Simulation summary

Zr at the Al(111)/TiN(111) coincidence interface with Ti-terminated TiN, interfacial solute density of one atom per 0.90 nm², 13:12 surface cells in coincidence at 16.1°, TiN side strained by -1.7% and -1.7%
functional: r2SCAN
remark: not checked against measurements; an idealized interface, with no sites tried inside the TiN; may depend on the cell's size
minimum segregation energy over all sites, relative to a substitutional site in bulk Al (negative if bound): -0.40 eV

Mg at the fcc Al Σ5 (210)[001] symmetric tilt GB, solute on the Al site 1.3 Å away from the interface plane, boundary area of 0.89 nm² per solute atom
functional: r2SCAN
remark: this method missed its lab check
E_seg relative to a substitutional site in bulk Al (negative if bound): 0.13 eV